Within HSE, F_i in a supercell of a-HfO2 between TiN(001) electrode slabs with an added 5.2 O per nm² (8.8 Å from the outer electrode plane, interface 1, amorphous HfO2 region, 8.6×10¹³ per cm²) (remark: one site in one model) is found to have a defect charge state with EF aligned to the electrode Fermi level of -1 e, an electrons donated by the defect to the electrode (Bader) of -0.32, a minimum bond length at the F atom (F–Hf bond) of 2.05 Å and a Q_Bader(F) of -0.78 e.
Within HSE, oxygen vacancy in TiN(001)/a-ZrO2/TiN(001) stack with 5.2 extra O atoms per nm² (distance to the outermost electrode plane 7.3 Å, interface 2, in am-ZrO2, coordination 3 Zr, sheet density 8.6×10¹³ cm⁻²) (remark: one site in one model; the defect moves or rebonds away from this site; includes another atom's leaving its site; only metastable here) is found to have a defect charge state with EF aligned to the electrode Fermi level of 2 e, an electrons donated by the defect to the electrode (Bader) of 0.73 and a shortest distance across the vacancy, Zr-Zr of 3.80 Å.
Within LAK, the Cl_O substitution in the Ru(0001)/amorphous SiO2/Ru(0001) sandwich containing 1.1 extra O per nm² (distance to the outermost electrode plane 9.8 Å, interface 2, in am-SiO2, coordination 2 Si, sheet density 10.5×10¹³ cm⁻²) (remark: one site in one model; the defect moves or rebonds away from this site; another charge is nearly as low) is found to have a defect charge state with EF aligned to the electrode Fermi level of 0.00 e, an electrons donated by the defect to the electrode (Bader) of -0.01 and a Q_Bader(Cl) of -0.79 e.